Computed values

* gaseous PH2(CF3)⁻, doublet, anion of: (trifluoromethyl)phosphine: ωB97X-D3(BJ) (remark: the ion is at best metastable) P-H distance (center to ligand) 1.419 Å, P-C distance 2.518 Å, C-P-H angle 82 degrees, H-P-H angle 94 degrees
* gaseous PH: PBE0-D3(BJ) P-H distance (centre to ligand) 1.427 Å, intrinsic atomic orbital charge on the central P -0.02 e, Bader charge on the central P 0.52 e
* gaseous PH2Br: PBE0-D3(BJ) P-H distance (centre to ligand) 1.420 Å, P-Br distance (centre to ligand) 2.231 Å, intrinsic atomic orbital charge on the central P 0.19 e, Bader charge on the central P 1.39 e
* gaseous PH(NH2)⁻, singlet, anion of: amidohydridophosphorus: ωB97X-D3(BJ) P-H distance (center to ligand) 1.446 Å, P-N distance 1.798 Å, H-P-N angle 100 degrees
* gaseous PH2(iPr)⁺, doublet, cation of: isopropylphosphine: ωB97X-D3(BJ) P-H distance (center to ligand) 1.407 Å, P-C distance (center to ligand) 1.804 Å, smallest C-P-H angle 113 degrees, largest C-P-H angle 114 degrees, H-P-H angle 108 degrees
* gaseous PH2Me, name: methylphosphine: ωB97X-D3(BJ) P-H distance (center to ligand) 1.416 Å, P-C distance 1.850 Å, C-P-H angle 98 degrees, H-P-H angle 94 degrees
* gaseous PH2(vinyl): PBE0-D3(BJ) P-H distance (centre to ligand) 1.422 Å, P-C distance (centre to ligand) 1.823 Å, intrinsic atomic orbital charge on the central P 0.18 e, Bader charge on the central P 1.55 e